Calculated properties

With r2SCAN, we obtain for Cs2TlScCl6 (No. 123) a volume of 33.6 Å³/atom.

Calculations on AlCoF6 (No. 148) with r2SCAN yield a volume of 11.1 Å³/atom.